Calculated properties

r2SCAN+rVV10 predicts that Li₂TlScI₆ in No. 146 has an electric field gradient Vzz at Tl of 3.06 ×10²¹ V/m², a η of the EFG at Tl of 0.00, an electric field gradient Vzz at Sc of 0.064 ×10²¹ V/m², a η of the EFG at Sc of 0.00, a magnitude of e²qQ/h at the Sc site of 0.341 MHz and a max. NQR freq. (Sc) of 0.073 MHz. r2SCAN predicts that Sr₂MnRh₃Sb₄ in No. 115 has an unsigned on-site spin magnetic moment (Mn, w/ SOC) of 4.03 μ_B. r2SCAN+SOC predicts that NaZn₂(SO₃)₂(OH)·H₂O in No. 2 has a valence-band spin splitting Δv of 0.00 meV, a VB spin-splitting coefficient α of 0.00 eV Å, a SOC-induced conduction-band spin splitting of 0.00 meV and a coefficient α of the linear-in-k spin splitting in the conduction band of 0.00 eV Å. r2SCAN predicts that Ba₂RhAuGe in No. 129 has an imaginary part of the interband dielectric function at 0.5 eV of 52, an imaginary part of the interband dielectric function at 0.75 eV of 36, an imaginary part of the interband dielectric function at 1 eV of 23, an imaginary part of the interband dielectric function at 1.25 eV of 19, an imaginary part of the interband dielectric function at 1.5 eV of 14 and an imaginary part of the interband dielectric function at 2 eV of 9.7. r2SCAN predicts that ZrCo₄Al in No. 216 has a nearest-neighbour spacing d(Co–Co) of 2.40 angstrom, a NN Co–Al separation of 2.81 angstrom and a NN Zr–Co separation of 2.81 angstrom. r2SCAN+U predicts that KNa₂CeI₆ in No. 146 has a formation energy from the elements of -1.61 eV per atom. r2SCAN gives HfRhSn in No. 216 a NN Hf–Rh separation of 2.73 angstrom and a NN Rh–Sn separation of 2.73 angstrom. r2SCAN gives TlSnSbO₆ in No. 102 a m* of holes parallel to the (001) plane of 1.7 m_e and a hole effective mass along the c axis of 3.0 m_e.